DFT results

With HSE06, we obtain for In substituting for Zn in ZnAs2 [P43212] (1 in 16) (remark: doubtful: the cell isn't fully relaxed) a theoretical widest gap in the density of states around EF of 1.509 eV and a theoretical energy of the lowest unoccupied state relative to the highest occupied state of 0.000 eV. Experimentally, undoped ZnAs2 (P21/c) has a band gap of 0.9 eV (298 K).

Calculations on Si substituting for C (site 5 of 6) in Cr3Ta2NbC6 [P3m1] (1 in 24) with r²SCAN yield a DOS near EF (about ±0.4 eV) of 0.359 states/eV per atom, a near-EF spin polarization of 24.98 %, a total spin moment ms of the cell of 22.77 μ_B and a maximum spin magnetic moment on a single atom of 2.345 μ_B.

With r²SCAN, we obtain for the Cu₄Si (110) surface [#87] (7.9 Å thick film) a DOS near EF (about ±0.2 eV) of 0.306 states/eV per atom.

With PBEsol, we obtain for a neutral hydrogen vacancy defect in Cs₂PdH₂ [#58] (relative to the pure elements, supercell of 30 atoms) an E_form of 1.44 eV.

Calculations on the IrRh₂Pt (110) surface [#123] (7.6 Å thick film) with r2SCAN+SOC yield an electron work function of 5.38 eV.

Calculations on Sr substituting for Ba in Ba2AuSb [P4/mmm] (25% Sr) with WC yield a DOS near EF (about ±0.4 eV) of 0.390 states/eV per atom.

With HSE06, we obtain for the ordered Mg₀.₂Cd₀.₄Hg₀.₄Te (112̄0) surface [#160] (4.6 Å thick film) a theoretical direct gap Eg,dir of 2.512 eV.

Calculations on a neutral hydrogen interstitial in Rb₂PdH₆ [#225] (36-atom host supercell) with r2SCAN+D3(BJ) yield a theoretical widest gap in the density of states around EF of 1.720 eV and a theoretical energy of the lowest unoccupied state relative to the highest occupied state of 0.862 eV.

Calculations on neutral antisite calcium on the aluminum sublattice in CaCu₂Al [#194] (32-atom host supercell) with PBEsol yield a DOS near EF (about ±0.4 eV) of 0.473 states/eV per atom.

With r²SCAN, we obtain for In₆GaP₄As₃ [#8] a cell length a of 29.97 angstrom, a lattice parameter b of 4.186 angstrom and a unit-cell parameter c of 5.924 angstrom.

With HSE06, we obtain for ordered RuAl₁.₅Ga₀.₅ [#5] a ρ of 7.138 g/cm3, an average nearest-neighbour interatomic distance of 2.556 angstrom, a cell length a of 4.692 angstrom, a lattice parameter b of 8.009 angstrom, a unit-cell parameter c of 4.948 angstrom and a lattice angle β of the conventional cell of 118.0 degrees.

Calculations on an isolated sheet of NpO₂F₂ [#166] (1 ML) with HISS yield a magnetic moment per atom of 0.20 Bohr magnetons per atom.

With r2SCAN+SOC, we obtain for ordered PbS₀.₆Se₀.₄ [#12] (remark: doubtful: it includes the strain energy of another functional's geometry) a formation enthalpy of -0.56 eV atom⁻¹.

Calculations on the ordered Si₀.₅Sn₀.₅ (101̄0) surface [#164] (11.0 Å film with H-terminated surfaces) with LDA (remark: doubtful: it includes the strain energy of another functional's geometry) yield an E_surf with the bulk solid and H₂ molecules as reference states of 0.180 J/m^2.

Calculations on the Co₂Pt₂Ni₅ (100) surface [#12] (10.2 Å thick film) with HSE06 yield a DOS near EF (about ±0.2 eV) of 0.238 states/eV per atom, a near-EF spin polarization of -19.01 % and a maximum spin magnetic moment on a single atom of 2.338 μ_B.

Calculations on Ti substituting for Y (site 2 of 2) in YSi3 [I4/mmm] (12.5% Ti) with r²SCAN yield a cell length a of 7.178 angstrom, a unit-cell parameter c of 10.71 angstrom, an average distance from the dopant site to its 12 nearest neighbors of 2.974 angstrom and a per-atom volume change ΔV/V0 of -2.438 %.

Calculations on the Au₂Cu₁₃ (001) surface [#2] (11.0 Å thick film) with r²SCAN yield an average nearest-neighbour interatomic distance of 2.470 angstrom, a film thickness (nucleus to nucleus) of 9.606 angstrom and a separation of the closest pair of atoms of 2.395 angstrom.

Calculations on the Ti₃Ru (110) surface [#123] (6.4 Å thick film) with WC yield an electron work function of 3.75 eV.

With r2SCAN+SOC, we obtain for an isolated sheet of Hf₂TaS₄Se₂ [#12] (1 ML) an electron work function of 5.19 eV.

Calculations on a neutral scandium vacancy defect (site 2 of 2) in Y₂Sc₂GaN₅ [#160] (relative to the pure elements, supercell of 30 atoms) with HSE06 (remark: doubtful: it includes the strain energy of another functional's geometry) yield an E_form of 11.22 eV.

Calculations on ZnIn₈ [#139] with mBEEF (remark: doubtful) yield a DOS near EF (about ±0.2 eV) of 0.376 states/eV per atom.

With r2SCAN+D3(BJ)-ATM+SOC, we obtain for tin replacing silicon (site 4 of 5) in Ge₂Si₅C [#8] (substitution level 1/30) (remark: doubtful: it includes the strain energy of another functional's geometry) a substitutional energy of 0.15 eV.

Calculations on ZrCoNi₅Si₆ [#35] with LDA yield a theoretical electronic band gap of 0.00 eV.

Calculations on Cu substituting for Zn in Zn2SiO5 [Cm] (1 in 8) with r2SCAN+D3(BJ)-ATM yield a total spin moment ms of the cell of 1 μ_B and a maximum spin magnetic moment on a single atom of 0.647 μ_B.

Calculations on neutral antisite gold on the palladium sublattice (4-fold site) in Ba₂Pd₃AuSn₄ [#115] (30-atom host supercell) with r2SCAN+D3(BJ) yield a DOS near EF (about ±0.4 eV) of 0.482 states/eV per atom.

With MACE-MPA-0 (machine-learned potential), we obtain for ordered Hf₀.₅Zr₀.₅Ir₂ [#216] a Voigt–Reuss–Hill shear modulus of 84.79 GPa, a Hill Young's modulus EH of 228.2 GPa, a second-order elastic constant C11 of 342.3 GPa, a second-order elastic constant C12 of 198.1 GPa, a second-order elastic constant C44 of 94.51 GPa and a highest Γ-point phonon frequency of the simulation cell of 255.0 1/cm.

With HSE06, we obtain for hydrogen replacing oxygen (site 1 of 4) in orthorhombic CaGe₂O₅ (substitution level 1/20) a theoretical widest gap in the density of states around EF of 3.144 eV, a theoretical energy of the lowest unoccupied state relative to the highest occupied state of 1.379 eV, a total spin moment ms of the cell of 1 μ_B and a maximum spin magnetic moment on a single atom of 0.293 μ_B.

With GW (G0W0 from r2SCAN), we obtain for the Rb₂TiCl₄Br₂ (100) surface [#139] (3.6 Å thick film) a theoretical electronic band gap of 6.03 eV.

Calculations on Ca₂WSeO₈ [#13] with PET-OMat-S (machine-learned potential) yield an elastic-constant Debye temperature TD of 340.2 K.

Calculations on a (001)-oriented slab of Ir₂Rh (roughly 11 angstroms thick) with HSEsol yield an electron work function of 5.57 eV.

With r²SCAN, we obtain for W substituting for Mo in Mo3Al2C [P4132] (1 in 12) (remark: doubtful: the cell may not be fully relaxed) an average distance from the dopant site to its 2 nearest neighbors of 2.157 angstrom.

With HSE06, we obtain for the Zr₄WZn₃ (110) surface [#123] (9.5 Å thick film) (remark: doubtful: it includes the strain energy of another functional's geometry) a γ_surf of 1.97 J/m^2.